DFT-r2SCAN predicts that a CuInP$_2$Se$_6$ monolayer isostructural with monolayer CuInP$_2$S$_6$ (+1% isotropic in-plane strain, structural relaxation from a polar state, polarization directed upward) (remark: the same calculation in r2SCAN+rVV10 missed its lab check) has a height of the mobile cation above the layer's middle of 1.341 Å.